LAK on r²SCAN geometries run on amorphous InGaZnO4, O atom (bonded to 3 In and 1 Ga; 2.42 Å from the defect) at interstitial H (charge -1; as H on metal; nearest metals In at 1.7 Å, Ga at 2.4 Å, In at 2.6 Å, In at 3.1 Å and In at 3.2 Å) (remark: such values missed their lab check; a learned potential made the glass; usually not the lowest form at this charge; the sign means little, as η is near 1) finished: oxygen-17 quadrupolar coupling C_Q = 2.93 MHz